[r²SCAN+rVV10] HBr/β-Ga2O3(010) (reconstructed, initially bare, HBr coverage 0.7 nm⁻²), cell area 1.37 nm² (remark: from a provisional projection): back-bond strength as mean ICOHP before modification, O–Ga bonds that stay intact at surface O bonding to 1 added H = -6.90 eV, mean ICOHP of the intact O–Ga back bonds after modification, for surface O bonded to 1 added H = -4.92 eV
[r²SCAN+rVV10] surface formed by adsorbing HF on bare GaN(10-10) at an areal density of 1.0 nm⁻², cell area 0.99 nm² (remark: from a provisional projection): back-bond strength as mean ICOHP before modification, N–Ga bonds that stay intact at surface N bonding to 1 added H = -7.05 eV, mean ICOHP of the intact N–Ga back bonds after modification, for surface N bonded to 1 added H = -5.59 eV
[r²SCAN+rVV10] Cl/GaAs(110) with 17.7 Cl atoms nm⁻² adsorbed on the originally clean surface, cell area 1.35 nm² (remark: a rebuilt layer, which a real surface needn't reach; from a provisional projection): back-bond strength as mean ICOHP before modification, As–Ga bonds that stay intact at surface As bonding to 1 added Cl = -5.55 eV, mean ICOHP of the intact As–Ga back bonds after modification, for surface As bonded to 1 added Cl = -4.92 eV